* m-ZrO2, Ge–vacancy defect pair (Ge_Zr–V_O), charge -1, spin 1/2, on the O site with 3 Zr at a mean 2.09 Å, about C1 symmetry, nucleus: Zr with 6 O at 2.04 to 2.28 Å, 2.89 Å from the atom with the most spin: HSE06 (remark: the isotropic part lacks core polarization) axial ⁹¹Zr hyperfine coupling b (A∥ = a + 2b) -10.8 MHz